Calculated properties

formula  space group  functional  remark  result
Mg4SSeTe2  Amm2, No. 38  r2SCAN+SOC  -  mh* (harmonic average over directions) 0.494 m_0
Fr2TlInBr6  Fm-3m, No. 225  r²SCAN  -  mh* (harmonic average over directions) 0.609 m_0
BeHgMg2S4  R3m  GGA-PBEsol  -  mh* (harmonic average over directions) 0.481 m_0; G_Hill 18.02 GPa; Young's modulus (Voigt–Reuss–Hill average) 49.34 GPa; elastic constant C11 83.94 GPa; elastic constant C12 44.91 GPa
LiLuS2  P-3m1  GGA-PBEsol  -  mh* (harmonic average over directions) 0.473 m_0; G_Hill 33.25 GPa; Young's modulus (Voigt–Reuss–Hill average) 81.99 GPa; elastic constant C11 128.1 GPa; elastic constant C12 35.32 GPa
Ba2Zn3CdO6  C2  r2SCAN+D3(BJ)-ATM  doubtful  mh* (harmonic average over directions) 1.037 m_0
KMgSbCl6  P312, No. 149  DFT-LDA  doubtful  mh* (harmonic average over directions) 4.524 m_0
Sr4P2ClBr  P2/m  r2SCAN+D3(BJ)-ATM  -  mh* (harmonic average over directions) 0.956 m_0
NaInSnO4  I-4, No. 82  r²SCAN  doubtful  mh* (harmonic average over directions) 2.166 m_0
Fe2BiNbO6  R3, No. 146  r2SCAN+rVV10  -  mh* (harmonic average over directions) 7.918 m_0; largest local spin magnetic moment μ_spin 3.610 Bohr magnetons
Li6AsSb  P-6m2, No. 187  r²SCAN  -  mh* (harmonic average over directions) 0.439 m_0
BaWS4  I41/a, No. 88  rMS-RPBEl  -  mh* (harmonic average over directions) 1.667 m_0
PbGeTeO6  P312  mBJ  -  mh* (harmonic average over directions) 0.712 m_0
Ge2TeS2  Cc, No. 9  HSE  -  mh* (harmonic average over directions) 1.115 m_0; G_Hill 4.80 GPa; Young's modulus (Voigt–Reuss–Hill average) 11.68 GPa; isotropic Poisson ratio (VRH) 0.218; longitudinal sound speed in the polycrystalline material 2.078 km/s; polycrystalline transverse sound velocity 1.248 km/s
Mg3ZrTi2N6  C2/m, No. 12  optB88-vdW  -  mh* (harmonic average over directions) 0.439 m_0; energy relative to the composition-weighted average of MgTiN2 and MgZrN2 in their R-3m forms 21.07 meV atom⁻¹
RbCl2F  P4/mmm, No. 123  LDA (VWN)  doubtful  mh* (harmonic average over directions) 2.550 m_0
BaCa2ZnO4  Cmmm, No. 65  r2SCAN+D4  -  mh* (harmonic average over directions) 0.867 m_0
ZrSnS4  P2/m, No. 10  r²SCAN  doubtful: the gap is so narrow that the bands may be inverted  mh* (harmonic average over directions) 0.651 m_0
MgCd3SeS3  R3m, No. 160  DFT-LDA  -  mh* (harmonic average over directions) 0.352 m_0; largest normal-mode wavenumber at the simulation cell's Brillouin-zone center 339.1 cm-1; energy relative to the composition-weighted average of MgCd3S4 and MgCd3Se4 in their P-43m forms 4.510 meV atom⁻¹
CaMgC3  Pmn21, No. 31  TASK  -  mh* (harmonic average over directions) 1.251 m_0
CsYSe2  P-3m1, No. 164  GGA-PBEsol  -  mh* (harmonic average over directions) 0.427 m_0; G_Hill 21.14 GPa; Young's modulus (Voigt–Reuss–Hill average) 53.47 GPa; elastic constant C11 65.93 GPa; elastic constant C12 23.14 GPa
RbZnSbI6  P312, No. 149  SCAN  doubtful  mh* (harmonic average over directions) 3.016 m_0
Sc2SnSe4  C2/m, No. 12  r²SCAN  -  mh* (harmonic average over directions) 0.510 m_0
Zn2SiS4  Fd-3m, No. 227  BEEF-vdW  -  mh* (harmonic average over directions) 0.582 m_0; G_Hill 29.06 GPa; Young's modulus (Voigt–Reuss–Hill average) 77.84 GPa; elastic constant C11 100.5 GPa; elastic constant C12 70.91 GPa; elastic constant C44 45.57 GPa
AgCuCdSnSe2S2  P1, No. 1  HSE  -  mh* (harmonic average over directions) 0.307 m_0; energy relative to the composition-weighted average of AgCuCdSnSe4 and AgCuCdSnS4 in their I-4 forms 2.585 meV atom⁻¹